Calculated properties

Formula, Symmetry, Theory, Saturation magnetization [T], Spin polarization P at the Fermi energy [%]
hexagonal Sr3La, "P63/mmc, No. 194", r2SCAN, 0.063, 62